{"formula": "electron attachment to an isolated V(NH2)2 molecule with dissociation into neutral V(NH2) and the NH2⁻ anion", "xc": "CCSD(T)//ωB97X-D3(BJ)", "remark": "not checked against measurements", "0 K thermochemical limit for the reaction [eV]": 3.18}
{"formula": "Ba-doped monoclinic HfO2 (P21/c) with Ba on 3.12% of cation sites and charge-compensating vacancies on 1.56% of O sites", "case": "coherent with the (111) plane of the polar phase at -2% biaxial strain, in its own most stable orientation, one SQS supercell (Hf31BaO63)", "xc": "r2SCAN+rVV10", "remark": "the monoclinic phase is strongly distorted", "average Bader charge of Ba [e]": 1.54, "average Bader charge of Hf [e]": 2.72, "average Bader charge of O [e]": -1.36}
{"formula": "bare β-Si3N4(0001)", "case": "reaction GaMe3 → GaMe2* + Me* (dissociative adsorption), calculated in a cell of 1.50 square nanometers", "xc": "RPBE//r2SCAN+rVV10", "remark": "not checked against measurements", "reaction energy ΔEr with respect to the isolated reactants [eV]": -2.40}
{"formula": "[Ru(H2O)6]³⁺ + HO2⁻ ⇌ [Ru(HO2)(H2O)5]²⁺ + H2O in water", "case": "ligand, in any protonation state: peroxide", "xc": "r2SCAN-D4/SMD//B3LYP-D4 with 12 explicit outer waters", "remark": "the same calculation in ωB97M-V/SMD missed its lab check; the method's mean absolute error on like measurements is 1.9 log units", "log K for binding at 25 °C": 15.6}
{"formula": "AlCuPt2", "sg": "No. 123", "case": "after r2SCAN structural relaxation", "xc": "LAK", "Fermi velocity averaged over the Fermi surface [×10⁵ m/s]": 7.79}
{"formula": "zinc-blende SiGe", "sg": "F-43m", "case": "interstitial W, an ordered alloy, net spin 1 μB at charge +1 and 0 μB at charge 0", "xc": "HISS + one-dimensional multiphonon theory with HSE06 coupling", "remark": "from an extrapolated curve; other routes probably dominate; such values missed their lab check badly, and real capture can be far faster", "direct NMP hole capture cross section, 300 K, charge state 0 [cm²]": 1.6e-19}
{"formula": "Si-terminated fluorite CoSi2(111) roughened by 0.75 monolayer of its own atoms on random lattice sites", "case": "mean (n = 2), as-cut d12 = 0.77 Å from top layer to next (Co) layer, surface cell A = 147 Å²", "xc": "LAK + Boltzmann transport", "remark": "the same calculation in r2SCAN missed its lab check on pure metals", "diffusivity of surface scattering, 1 - p (0 if perfectly specular)": 0.772, "slope of film resistivity versus inverse thickness per surface, thick-film limit [μΩ cm nm]": 14.71}
{"formula": "wurtzite-structure AlN containing 4.17 at.% zinc and 4.17 at.% zirconium relative to total cations", "case": "zero stress, one Al44Zn2Zr2N48 special quasirandom structure (SQS)", "xc": "r2SCAN+rVV10", "(Z*11 + Z*22)/2 of Al, mean, with axis 3 along c [e]": 2.56, "mean Z*∥(Al), parallel to c [e]": 2.72, "(Z*11 + Z*22)/2 of Zn, mean, with axis 3 along c [e]": 1.77, "mean Z*∥(Zn), parallel to c [e]": 1.86, "(Z*11 + Z*22)/2 of Zr, mean, with axis 3 along c [e]": 3.68, "mean Z*∥(Zr), parallel to c [e]": 4.22}
{"formula": "the gas-phase dissociative electron attachment e⁻ + GaMe2(vinyl) → GaMe(vinyl) + CH3⁻", "xc": "PBE0-D3(BJ)//ωB97X-D3(BJ)", "remark": "not checked against measurements", "0 K thermochemical limit for the reaction [eV]": 3.24}
{"formula": "water-induced Si–F bond rupture facilitated by HF in Si(OSiH3)3–F (a cluster mimicking fluorinated SiO2) under aqueous conditions", "case": "3 extra explicit H2O, [etchant] = 1 M, associative pathway", "xc": "ωB97M-V/SMD//B3LYP-D4", "remark": "this method missed its lab check; the change with temperature is unreliable", "ΔG‡(80 °C, largest rise from reactants or any earlier minimum) [kJ/mol]": 94.1, "lg(k/s⁻¹) per bond from Eyring theory at 80 °C and c(etchant) = 1 mol/L": -1.1}
{"formula": "Cl substituting for Sc at the Σ3 (112)[1-10] symmetric tilt grain boundary in L12 Al3Sc", "case": "0.61 solute atoms per nm²", "xc": "LAK + Landauer transport", "remark": "the same calculation in r2SCAN missed its lab check on pure metals' clean boundaries; may not be converged", "increase in resistance-area product over the clean boundary [fΩ m²]": 0.070, "AR [fΩ m²]": 1.85, "average reflection probability R [%]": 50.9, "specific Landauer conductance (per unit area) [×10¹⁵ S/m²]": 0.2756}
{"formula": "wurtzite AlN with Cr on 4.17% of the cation sites", "case": "stress-free, one quasi-random Al46Cr2N48 cell", "xc": "DFT (PBEsol)", "remark": "not checked against measurements", "lattice parameter a [Å]": 3.122, "c [Å]": 4.975}